DFT results

Formula & Symmetry & Case & Theory & Remark & Result \\
\hline
rhombohedral MnCr2GeSe6 & #146 & - & PBEsol & - & electronic density of states near the Fermi level (within about 0.2 eV) 0.345 states/eV per atom; electron spin polarization in an energy window around EF 50.60 %; max. atomic spin moment ms 3.349 μB \\
monoclinic Hf3VC3N & #8 & lattice fixed to that of Ti3VC3N & HSEsol & - & electronic density of states near the Fermi level (within about 0.2 eV) 0.145 states/eV per atom \\
monoclinic Y3ScGeBiTe2 & #6 & - & MS-PBEl & - & electronic density of states near the Fermi level (within about 0.2 eV) 0.297 states/eV per atom \\
beta-WB & #63 & - & HSE06 & - & electronic density of states near the Fermi level (within about 0.2 eV) 0.315 states/eV per atom; avg. Fermi velocity vF 8.051 10⁵ m/s \\
orthorhombic Ga3AlNBi3 & #25 & - & HSE06 & - & electronic density of states near the Fermi level (within about 0.2 eV) 0.365 states/eV per atom \\
orthorhombic RePt3O6 & #65 & lattice fixed to that of MnPt3O6 & PBEsol & - & electronic density of states near the Fermi level (within about 0.2 eV) 0.526 states/eV per atom \\
orthorhombic Ca2Pt2Ga & #71 & - & HISS+SOC & - & electronic density of states near the Fermi level (within about 0.2 eV) 0.295 states/eV per atom \\
rhombohedral ReB3 & #166 & -1.5% (0001) biaxial strain & r2SCAN & - & electronic density of states near the Fermi level (within about 0.2 eV) 0.289 states/eV per atom; strain energy Es 7.158 meV per atom; half-trace of the in-plane stress tensor (compression negative) -8.473 GPa \\
cubic TiMoMn4 & #216 & - & PBEsol & doubtful: the average over energy may be far from the value at the Fermi level itself, and can even change the other way & electronic density of states near the Fermi level (within about 0.2 eV) 1.600 states/eV per atom \\
L12 TaCo3 & - & under uniaxial strain of +3% in the [111] direction & r2SCAN & - & electronic density of states near the Fermi level (within about 0.2 eV) 0.745 states/eV per atom; avg. Fermi velocity vF 2.843 10⁵ m/s; strain energy Es 14.17 meV per atom; σ (uniaxial, tension positive) 12.84 GPa \\
cubic Y3ScIn4 & #229 & lattice fixed to that of Y3ScAl4 & r2SCAN-L & - & electronic density of states near the Fermi level (within about 0.2 eV) 0.394 states/eV per atom \\
cubic FeIr3 & #221 & lattice fixed to that of UIr3 & rSCAN & - & electronic density of states near the Fermi level (within about 0.2 eV) 1.021 states/eV per atom; avg. Fermi velocity vF 3.601 10⁵ m/s; electron spin polarization in an energy window around EF -3.64 %; max. atomic spin moment ms 3.494 μB \\